HfPbRb2Se4 [P2/m] / GGA-PBEsol / mean distance from the Rb site to its 6 nearest neighbours: 3.403 Å
Rb4HClBr2 [P2/m] / GGA-PBEsol / mean distance from the Rb site to its 6 nearest neighbours: 3.299 Å